{"formula": "amorphous SiO2 with 4.1 OH per nm²", "case": "tricarbonyl(trimethylenemethane)ruthenium adsorbed on a full inhibitor layer of benzoic acid (bound by PhCOOH + OH* → C7H5O2* + H2O; 3.4 per nm²), less one molecule per cell,, 1.45 nm² cell, gas at 10 Pa", "xc": "transition-state theory on r2SCAN+rVV10", "remark": "not checked against measurements; one patch of a glass that a learned potential made; the slab has a lower form; with estimated vibrations", "log₁₀ of the equilibrium fractional surface coverage of the undissociated molecule at 250 °C, reactions excluded": -6.6}
{"formula": "amorphous HfO2 with 6.7×10¹⁴ OH/cm²", "case": "tris(cyclopentadienyl)lanthanum adsorbed on a full inhibitor layer of aniline (bound by aniline + OH* → C6H6N* + H2O; 4.2 per nm²), less one molecule per cell,, 1.19 nm² cell, gas at 10 Pa", "xc": "transition-state theory on HSE06-D3(BJ)//r2SCAN+rVV10", "remark": "not checked against measurements; one patch of a glass that a learned potential made; with estimated vibrations", "log₁₀ of the equilibrium fractional surface coverage of the undissociated molecule at 250 °C, reactions excluded": -5.1}
{"formula": "clean (110) surface of tungsten", "case": "H2 adsorbed on a full inhibitor layer of diethyl sulfide (bound by Et2S → C2H5S* + C2H5*; 2.7 per nm²), 1.48 nm² cell, gas at 10 Pa", "xc": "transition-state theory on rev-vdW-DF2//r2SCAN+rVV10", "remark": "r2SCAN+rVV10 missed its lab check on layers' densities and losses; the reference surface relaxed to a lower form", "log₁₀ of the equilibrium fractional surface coverage of the undissociated molecule at 250 °C, reactions excluded": -6.0}